First-principles data

When tetragonal intermetallic Mg₂Sc₆FeCo₃ (I4mm) is calculated with DFT (PBEsol), the compression modulus is 78 GPa.
We ran r2SCAN+rVV10 on rhombohedral ordered Ga₀.₄Al₀.₂In₀.₄Sb (R3m) (remark: doubtful: it includes the strain energy of another functional's geometry) and found that its E_f is -0.19 eV/atom.
We ran r2SCAN meta-GGA on monoclinic ordered CaIn₁.₅Ga₀.₅Te₄ (Pm) and found that its softest optical mode frequency at q = 0 (negative if unstable) is 24.07 cm-1, its mean high-frequency relative permittivity is 8.690 and its n∞ (orientational average) is 2.948.
When tetragonal intermetallic Ca₃Pd₂Au (P4/mmm) is calculated with HSE06 hybrid DFT, the E_f is -0.75 eV/atom.
When orthorhombic Bi₂OTe₂ (Cmc2₁) is calculated with DFT (PBEsol) (remark: doubtful), the total (electronic + ionic) dielectric constant is 68.7.
When Ti3Pt2Ga (P4/mmm) is calculated with optB88-vdW, the density of states N(E) averaged over approximately EF ± 0.2 eV is 1.036 states/eV per atom, the G_Hill is 76.68 GPa, the isotropic Young's modulus in the Voigt–Reuss–Hill (VRH) scheme is 199.2 GPa, the second-order elastic constant C11 is 261.1 GPa, the second-order elastic constant C12 is 109.3 GPa and the second-order elastic constant C13 is 121.0 GPa.
When PbBi2ZrO6 (R3) is calculated with HSE06 hybrid DFT, the mean atomic volume is 16.3 Å^3/atom.
We ran MACE-MPA-0 (machine-learned potential) on MgHfZnGa (Pmmm) (+1.5% biaxial strain in the (010) plane) (remark: without LO-TO splitting) and found that its top zone-centre optical mode is 247 cm-1.
We ran HISS on triclinic CuHg₂GaSe₂S₂ (P1) and found that its electron effective mass m* is 0.11 m0.
When tetragonal intermetallic VPd₂Zn (P4/mmm) is calculated with HSE06 hybrid DFT (remark: without LO-TO splitting), the top zone-centre optical mode is 271 cm-1.
We ran DFT (PBEsol) on cubic intermetallic Pt₃Rh (Pm-3m) (at a pressure of 2 GPa) and found that its mean atomic volume is 14.5 Å^3/atom.
When monoclinic ordered Cd₂Sn₀.₅Ge₀.₅O₄ (C2/m) (ε_biax = +1.5% in the (010) plane, all other strains zero) is calculated with DFT-LDA (remark: doubtful: the gap is so narrow that the bands may be crossed or inverted), the calculated smallest valence-to-conduction band gap at the same k-point is 0.128 eV.